Computed values

r2SCAN meta-GGA run on amorphous 3:1:2 indium-gallium-zinc oxide, Zn atom (bonded to 4 O; 3.45 Å from the defect) at an O vacancy (charge +2; the missing O was bonded to 2 In and 2 Zn; nearest metals Zn at 2.1 Å, In at 2.4 Å, In at 2.5 Å, Zn at 2.5 Å and In at 3.2 Å) (remark: such values missed their lab check; a learned potential made the glass) finished: ⁶⁷Zn quadrupolar coupling constant C_Q = 22.6 MHz, η (EFG) = 0.63
r2SCAN on r2SCAN+rVV10 geometries run on Si(100)-p(2×2) (clean, buckled dimers), surface Si atom (bonded to 3 Si, and to Hf of the adsorbate; 0.2 Å below the adsorbate-free surface's top heavy atom; one of 2 alike) beside the adsorbed product of the step HfCl4 → HfCl3* + Cl*, coverage 0.85 per nm² (remark: the product may have lower forms) finished: net Bader charge of the silicon atom in the ground state = -0.16 e, final-state partial charge on Si from Bader analysis, including the charge of the core hole = -1.33 e, full span of initial-state Si 2p3/2 XPS shifts within the set of like atoms (highest − lowest) = 0.20 eV
optB88-vdW//rev-vdW-DF2 run on the reaction Ir(CO)4* → Ir(CO)3* + CO* on Ir(111) (remark: this method puts whole depositions too far uphill; a ligand is bound by another atom than usual) finished: ΔEr (each adsorbed species calculated separately) = -0.77 eV
r2SCAN+rVV10 run on [AlMe2Cl]2 adsorbed on α-cristobalite SiO2(101) with 4.9 single silanols per nm², coverage 0.61 per nm², intact (remark: partly dissociated, with a bond stretched by over 18%) finished: surface deformation energy = 0.50 eV, adsorbate strain energy (distortion/interaction analysis) = 1.42 eV, interaction energy between the deformed adsorbate and the deformed surface = -2.87 eV, nonlocal correlation contribution to the adsorption energy (dispersion) = -0.43 eV
HSE06 ΔSCF on r2SCAN+rVV10 geometries run on bare (-111) surface of monoclinic HfO2, Br atom (bonded to Hf of the surface) of reacted HBr (split into Br (on Hf) and H (on O)), coverage 0.76 per nm² (remark: its lab check passed, but had no case like this; other products may be lower) finished: bromine 3d5/2 ionisation energy referred to the adsorbate-free surface's vacuum level after calibration against a single measured line = 73.71 eV
scalar-relativistic r2SCAN run on an isolated pair of neutral N and Hf atoms, lowest electronic state found, the interaction energy over the bare nuclei's repulsion (remark: not checked against measurements) finished: screening function χ at an internuclear separation of 0.5 Å = 0.0517, screening function χ at an internuclear separation of 0.6 Å = 0.0341, screening function χ at an internuclear separation of 0.7 Å = 0.0223
ωB97M-V//ωB97X-D3(BJ) run on gaseous ZrF3, name: zirconium trifluoride finished: E(cation, optimized) − E(cation, neutral geometry) = -0.30 eV, energy change of the anion on relaxation from the neutral geometry = -0.04 eV
HSE06 ΔSCF run on amorphous Al2O3 on an amorphous InGaZnO4 substrate, In atom (bonded to 5 O at 2.16 to 2.38 Å and 1 N at 2.21 Å; bonded to the added N; 1.0 Å into the amorphous InGaZnO4 from the interface) at an O vacancy with added NH (charge 0; 1.2 Å into the amorphous InGaZnO4 from the interface) in a stack (remark: atoms' shifts narrowly missed their lab check; one small model of the interface) finished: In 3d chemical shift relative to the same atom in the absence of the defect = -0.13 eV
r2SCAN+rVV10 with PBEsol's Born charges and ε∞ run on anatase TiO2/GeO2 (001) superlattice, 1 and 1 cation planes in turn, stress-free, space group I-4m2, the ideal anatase cell's axes a ≤ b, single domain at 0 K and fixed strain (remark: this method missed its lab check) finished: mean static dielectric constant ε0 = 16.8, zero-frequency relative permittivity along the layer normal = 12.9, static dielectric constant along a = 18.7, static dielectric tensor component εbb = 18.7, static relative permittivity along the c axis = 12.9
r2SCAN+rVV10 run on clean (010) face of orthorhombic NiSi (Pnma, shortest axis b), O atom (bonded to C, and to Si of the surface; accepting an H bond from O) of intact adsorbed acetylacetone (enol), coverage 0.89 per nm² (remark: the thin slab distorts; the surface is metastable, as it has a lower form) finished: d_O-C = 1.39 Å, O(adsorbate)-Si(surface) bond distance = 1.80 Å, length of the hydrogen bond accepted from oxygen, measured between H and the acceptor = 1.48 Å, height relative to the topmost heavy atom of the surface before adsorption = 1.6 Å
PBEsol on r2SCAN geometries run on substitutional Ag on the Ti site in amorphous TiN, mean over sites (remark: not checked against measurements; a learned potential made the glass; only 1 site gave a value; sites were chosen for an easy hop of the host's atom) finished: vacancy exchange barrier with a neighboring Ti vacancy = 0.57 eV, difference in vacancy-mediated diffusion activation energy from Ti self-diffusion, taken as barrier difference less vacancy binding energy = -0.31 eV
rev-vdW-DF2//r2SCAN+rVV10 run on bare Cu(111), reaction nPrCOOH → C4H7O2* + H* (by O-H scission; nPrCOOH = butanoic acid), 0.88 nm² cell (remark: not checked against measurements) finished: reaction energy from the separated reactants to the adsorbed products, with the surface annealed = -0.83 eV
DFT (PBEsol) run on Cu2Al3 in P-3m1 (remark: not checked against measurements) finished: spin-summed Fermi surface area = 23.2 Å⁻², ⟨vF⟩ = 10.2 ×10⁵ m/s, N(EF) = 0.230 states/(eV atom)
LDA on r2SCAN+rVV10 geometries run on a free-standing (112) film of 3 cation layers cut from anatase (I41/amd) TiO2, bare (remark: not checked against measurements) finished: specific surface energy (mean of both faces) = 1.05 J m-2, magnitude of the vacuum-level step across the film = 0.00 eV
transition-state theory on optB88-vdW//r2SCAN+rVV10 run on non-crystalline Si3N4 with 4.3 surface NH2 and 4.3 surface NH per square nanometer, bis(ethylcyclopentadienyl)ruthenium adsorbed on a full inhibitor layer of trichloro(propyl)silane (bound by Si(nPr)Cl3 + H* → SiC3H7Cl2* + HCl; 2.6 per nm²), less one molecule per cell,, 1.16 nm² cell, gas at 10 Pa (remark: not checked against measurements; one patch of a glass that a learned potential made; the slab has a lower form; with estimated vibrations) finished: log10 of the fractional coverage of physisorbed or chemisorbed intact molecules in equilibrium with the gas at 250 °C, not counting reactions = -5.6
r2SCAN ΔSCF on HSE06 geometries run on Si3N4/GaN stack with interfaces on the polar GaN faces, N atom (bonded to 2 Si at 1.64 to 1.66 Å with an angle of 117°; 2.7 Å from the defect's centre; 3.5 Å into the amorphous Si3N4 from the interface at the Ga face (0001) of GaN) at an N vacancy (charge +1; 5.1 Å into the amorphous Si3N4 from the interface at the Ga face (0001) of GaN) in a stack (remark: atoms' shifts narrowly missed their lab check; one small model of the interface; includes a wider rearrangement of the stack; atoms move off their sites; includes this model's interface dipole) finished: N 1s XPS chemical shift relative to the average binding energy inside defect-free GaN = -1.42 eV
transition-state theory on HSE06-D3(BJ)//r2SCAN+rVV10 run on H-covered InN(0001) with a 2×2 N-adatom reconstruction, reaction In(CH3)3(g) + H* → In(CH3)2* + CH4(g) (exchange with a surface group; the molecule's C atom bonds to the surface group's H atom, and the rest of the molecule stays on the surface) at a surface N adatom, 1.30 nm² cell (remark: not checked against measurements) finished: log10 r (r in s⁻¹ per free site), from the gas phase at 1 Torr and 400 °C = -1.9, log10 r (r in s⁻¹ per free site), from the gas phase at 1 Torr and 550 °C = -1.4, log10 r (r in s⁻¹ per free site), from the gas phase at 1 Torr and 700 °C = -1.0, log k (base 10, s⁻¹) referenced to the adsorbed state, T = 400 °C = 4.2, log k (base 10, s⁻¹) referenced to the adsorbed state, T = 550 °C = 5.7, log k (base 10, s⁻¹) referenced to the adsorbed state, T = 700 °C = 6.8
RPBE at r2SCAN's lattice run on wurtzite GaN in P63mc, interstitial N, charge 0, Cs symmetry, local vibrational mode: the 2nd highest of 4, mostly of atoms other than the defect's N finished: harmonic wavenumber = 777 cm^-1
ωB97M-V//PBE0-D3(BJ) run on gas-phase reaction Se(SiH3)Cl → SeCl + SiH3 finished: bond dissociation enthalpy (BDE) at 298 K = 294.3 kJ/mol, Gibbs free energy of reaction at 298 K and 1 bar = 252 kJ/mol, Gibbs free energy of reaction at 500 K and 1 bar = 223 kJ/mol, Gibbs free energy of reaction at 700 K and 1 bar = 195 kJ/mol
HSE06-D3(BJ)//r2SCAN+rVV10 run on amorphous Al2O3 with 7.2 F per nm², ligand transfer F* + AlCl(CH3)2 → Cl* + AlF(CH3)2, which hands Cl to a top Al atom (originally bonded to 2 O and 2 F), 1.11 nm² cell (remark: not checked against measurements; one patch of a glass that a learned potential made; the surface is metastable, as it has a lower form) finished: reactant adsorption energy before reaction (negative means binding) = -2.03 eV, E_rxn, isolated reactants to isolated products = -0.02 eV, E(adsorbed products) − E(separated reactants) = -1.27 eV, desorption energy (E_des) of the gas-phase product = 1.25 eV
harmonic transition-state theory on RPBE//rev-vdW-DF2 run on surface reaction SiCl2I2* → SiClI2* + Cl* on the Si-terminated PtSi(011) surface (axes b < a < c) (remark: further bonds break past the saddle) finished: log10 of the reaction probability per gas-surface collision at 300 °C = -12.0
PBEsol (partly with r2SCAN force constants) + T-matrix and Boltzmann transport run on BN in F-43m, Cl-for-N substitution (ClN), charge +2, no free-carrier scattering (remark: the same calculation in r2SCAN missed its lab check on dopants that give free carriers; the defect's scattering is probably a little low; from a small supercell, whose images affect the defect strongly) finished: kL (300 K, defect conc. 1e17 cm⁻³) = 867 W m⁻¹ K⁻¹, 300 K lattice thermal conductivity at a defect density of 1E18 cm-3 = 851 W m⁻¹ K⁻¹, κL at 300 K with 1 × 10¹⁹ defects/cm³ = 745 W m⁻¹ K⁻¹, lattice thermal conductivity (LTC) with 1 × 10^20 defects/cm^3 at T = 300 K = 452 W m⁻¹ K⁻¹, lattice part of the thermal conductivity at 300 K with 1 × 10²¹ defects per cm³ = 194 W m⁻¹ K⁻¹
HSE06 hybrid DFT run on rhombohedral Sb2Te3, Ge-for-Te substitution (GeTe), on the 6c site with 3 Sb neighbours at a mean 3.00 Å, with the pure elements as reservoirs (remark: an unsure finite-size correction; not checked against measurements) finished: defect formation energy with EF halfway between the VBM and CBM = 0.82 eV, equilibrium charge state for a mid-gap Fermi level = -2 e, energy of formation for net charge -2 with the electron chemical potential at the VBM = 1.25 eV
HSE06 ΔSCF run on SiO2 on Si(001) (model 3), Si atom (bonded to 4 O at 1.61 to 1.62 Å; 5.8 Å into the amorphous SiO2 from the interface) in a stack (remark: atoms' shifts narrowly missed their lab check; one small model of the interface; the frozen core made Si's shifts 12% too large in test molecules; includes this model's interface dipole) finished: silicon 2p binding energy minus its average over the interior of the Si layer = 4.15 eV